Calculated properties

beta-silicon nitride [P63/m], oxygen–oxygen complex (O_i–O_i), charge -1, spin 1/2, about C1 symmetry, nucleus: N with 3 Si at 1.68 to 1.73 Å, 2.39 Å from the atom with the most spin by HSE06 -> net p-electron spin within the atom's projector augmented-wave sphere 0.046 electrons
alpha-quartz silica [P3221], rhenium replacing silicon (Re_Si), charge -1, spin 2, about C2 symmetry, nucleus: O with 1 Si at 1.58 Å and 1 Re at 1.97 Å, 1.97 Å from the atom with the most spin, mean of 2 alike by HSE06 (remark: the ground state is unsure) -> net p-electron spin within the atom's projector augmented-wave sphere 0.073 electrons
baddeleyite-type hafnium oxide, aluminum replacing hafnium (Al_Hf), charge +1, spin 1, about C1 symmetry, nucleus: O with 3 Hf at 2.14 to 2.20 Å, 2.6 Å from the atom with the most spin by HSE06 (remark: a lower, rearranged state exists) -> net p-electron spin within the atom's projector augmented-wave sphere 0.633 electrons
alpha-alumina, vacancy–nitrogen complex (V_O–N_O), charge 0, spin 1/2, about C1 symmetry, nucleus: N with 4 Al at 1.83 to 1.88 Å, part of the defect, 4.12 Å from the atom with the most spin by HSE06 -> net p-electron spin within the atom's projector augmented-wave sphere 0.040 electrons
tetragonal strontium titanate [I4/mcm], titanium–oxygen divacancy (V_Ti–V_O), charge -1, spin 1/2, on the O site with 4 Sr and 2 Ti at a mean 2.49 Å, about C1 symmetry, nucleus: Ti with 6 O at 1.84 to 2.03 Å, 2.0 Å from the atom with the most spin by HSE06 (remark: this charge is never the stable one; some of the distortion may be the host's own) -> net p-electron spin within the atom's projector augmented-wave sphere -0.002 electrons, d-orbital spin population in the atom's PAW sphere -0.037 electrons
IGZO [P2/m], vacancy–nitrogen complex (V_O–N_O), Ga and Zn ordered in rows, charge 0, spin 1/2, on the O site with 2 Ga and 2 Zn at a mean 1.99 Å and the O site with 2 Ga and 2 Zn at a mean 2.03 Å, about C1 symmetry, nucleus: O with 1 Ga at 1.93 Å and 3 In at 2.22 to 2.23 Å, 1.93 Å from the atom with the most spin by HSE06 (remark: this charge is never the stable one) -> net p-electron spin within the atom's projector augmented-wave sphere 0.045 electrons
A-lanthanum oxide, oxygen-site vacancy (V_O), charge -2, spin 1, on the O site with 4 La at a mean 2.39 Å, about C3v symmetry, nucleus: O with 6 La at 2.64 to 2.84 Å, 5.19 Å from the atom with the most spin, mean of 3 alike by HSE06 -> net p-electron spin within the atom's projector augmented-wave sphere -0.005 electrons
rutile titanium dioxide, magnesium replacing titanium (Mg_Ti), charge -1, spin 1/2, about Cs symmetry, nucleus: O with 1 Mg at 2.08 Å and 2 Ti at 2.08 to 2.10 Å, with the most spin by HSE06 (remark: this charge is never the stable one) -> net p-electron spin within the atom's projector augmented-wave sphere 0.707 electrons
wurtzite GaN [P63mc], interstitial F, charge 0, spin 1/2, about Cs symmetry, nucleus: N with 4 Ga at 1.93 to 1.97 Å, 2.72 Å from the atom with the most spin by HSE06 (remark: this charge is never the stable one) -> net p-electron spin within the atom's projector augmented-wave sphere 0.057 electrons
ordered Hf0.5Zr0.5O2 [Pc], copper replacing hafnium (Cu_Hf), polar orthorhombic phase, Hf and Zr in alternate (001) planes, charge -1, spin 1, about C1 symmetry, nucleus: O with 1 Cu at 1.93 Å and 2 Zr at 2.04 to 2.16 Å, 1.93 Å from the atom with the most spin by HSE06 -> net p-electron spin within the atom's projector augmented-wave sphere 0.229 electrons
monoclinic zirconia, iron replacing zirconium (Fe_Zr), charge +1, spin 5/2, about C1 symmetry, nucleus: O with 1 Fe at 1.97 Å and 3 Zr at 2.21 to 2.36 Å, 1.97 Å from the atom with the most spin by HSE06 -> net p-electron spin within the atom's projector augmented-wave sphere -0.007 electrons
wurtzite zinc oxide, nitrogen–fluorine complex (N_O–F_O), charge +1, spin 1/2, about Cs symmetry, nucleus: O with 4 Zn at 1.97 to 1.99 Å, 3.16 Å from the atom with the most spin, mean of 2 alike by HSE06 -> net p-electron spin within the atom's projector augmented-wave sphere 0.043 electrons
disilicon dinitride oxide [Cmc21], carbon replacing nitrogen (C_N), charge 0, spin 1/2, about C1 symmetry, nucleus: O with 2 Si at 1.62 Å, 2.76 Å from the atom with the most spin by HSE06 -> net p-electron spin within the atom's projector augmented-wave sphere 0.014 electrons
beta-gallium oxide [C2/m], oxygen–aluminum complex (O_i–Al_Ga), charge -1, spin 1/2, on the Ga site with 6 O at a mean 2.00 Å, about C1 symmetry, nucleus: O with 3 Ga at 1.87 to 1.93 Å and 1 O at 2.13 Å, 2.13 Å from the atom with the most spin by HSE06 (remark: this charge is never the stable one) -> net p-electron spin within the atom's projector augmented-wave sphere 0.145 electrons